DFT results

Compound, Space group, Method, Gap slope with pressure [meV/GPa], Calculated gap slope with log volume [eV], Calculated least direct gap slope with log volume [eV], Log moment slope with log volume, Hydrostatic bulk modulus [GPa]
rubidium tetrachloroferrate(III) (RbFeCl4), Pnma, r²SCAN+U+rVV10, -70.6, 0.97, 0.96, 0.04, 13.7